Compound; Symmetry; Case; Theory; Theoretical VBM–CBM gap [eV]; lab value
Ti3NbMoAl; I4/mmm, tetragonal; -; DFT (r2SCAN); 0.0; -
NiAlGe; F-43m, cubic; at 12 GPa; DFT (PBEsol); 0.0; -
InGa3AlN5; R3m, rhombohedral; +1.6% biaxial strain in the (0001) plane; TASK; 1.7; -
AsSI; C2/m; -; DSH; 2.0; -
LaInO3 (lanthanum indate); P63/mmc, hexagonal; at 16 GPa; hybrid DFT (HSE06); 4.0; -
tetragonal perovskite SRO; I4/mcm, tetragonal; +1% biaxial strain in the (110) plane, other dimensions held; DFT (r2SCAN); 0.0; unstrained SrRuO3 (Pnma): band gap = 0 eV (a metal, no gap)
Sn4S5; I4/m, tetragonal; -; optB88-vdW; 0.0; -
MgZnO2; P-6m2, hexagonal; +0.8% uniaxial strain along [1-100]; TASK; 2.8; Mg0.5Zn0.5O (alloy): band gap = 4.5 eV (film, metastable solid solution)
Ga2SSe2; Imm2, orthorhombic; -; hybrid DFT (HSE06); 2.4; -
La6FeRuBi2; R3m, rhombohedral; -; hybrid DFT (HSE06); 0.0; -
KNa2Au3C6; C2/m, monoclinic; -; CAM-B3LYP; 4.9; -
Ga2AlP2As; Cm, monoclinic; +0.8% uniaxial strain along [100]; DD-PBE0; 2.0; -
Nb4PdAg; Cmmm, orthorhombic; -; rMS-RPBEl; 0.0; -
Ca3Al4Zn2; P-62m, hexagonal; -; WC; 0.0; -
Hf3ZrC2N2; Cmmm; -; HISS+SOC; 0.0; -
Hf3ZnCd2Ga6; C2/m, monoclinic; -; hybrid DFT (HSE06); 0.0; -
ScSbSe3; P21/m, monoclinic; -; DD-RSH-CAM; 1.2; -
rock-salt TiN; Fm-3m; +2.4% biaxial strain in the (111) plane; hybrid DFT (HSE06); 0.0; unstrained TiN (rock-salt (B1), Fm-3m): band gap = 0 eV (a metal, no gap)
rock-salt BaSe; Fm-3m; -; DD-r²SCANH; 3.5; band gap = 3.7 eV
Sr4ZnS5; I4/mmm, tetragonal; -; hybrid DFT (HSE06); 2.5; -
GaBP2; P-4m2, tetragonal; at 2 GPa; evGW0@r²SCAN; 1.4; -
LiSr4B3N6; Im-3m, cubic; -; hybrid DFT (HSE06); 3.2; -
Ge2S3Te; P3m1, trigonal; -; DFT (LDA); 0.0; -
YZrSn2; Pm; -; HSE03; 0.0; -
Pd3Se2; R32, rhombohedral; -; HSE03; 0.0; -
Zn2InNO2; Cmc21, orthorhombic; -; PBE0; 2.4; -
Zr3Ni2Ga; P4/mmm, tetragonal; -; HISS; 0.0; -
Cu2O (cuprous oxide); Pn-3m, cubic; -3% uniaxial strain along [110]; hybrid DFT (HSE06); 2.0; unstrained Cu2O (cuprite, Pn-3m): band gap = 2.1 eV
W3Ru; Fm-3m, cubic; -; OFR2; 0.0; -
GaBAs2; R3m, rhombohedral; -; hybrid DFT (HSE06); 1.1; -
CaAuGe; P63/mmc, hexagonal; on the lattice of CaPtGe; DFT (PBEsol); 0.0; -
CsRb2KAu2Bi2; Pm, monoclinic; -; AM05; 0.7; -